Calculated properties

At the r2SCAN level, Al1 Mn2 Pt5 in Pbam shows a N(E$_F$) with SOC of 0.32 per eV per atom and a cohesive energy with SOC of 5.21 eV per atom.

According to r2SCAN, Nb2 V1 W1 in P4/mmm has a N(E$_F$) with SOC of 0.83 per eV per atom and a cohesive energy with SOC of 6.23 eV per atom.

At the r2SCAN level, Ca3 Ir4 Mg7 in C2/m shows a N(E$_F$) with SOC of 0.31 per eV per atom and a cohesive energy with SOC of 3.43 eV per atom.

According to r2SCAN, Hg1 N2 Th2 in I4/mmm has a N(E$_F$) with SOC of 0.30 per eV per atom.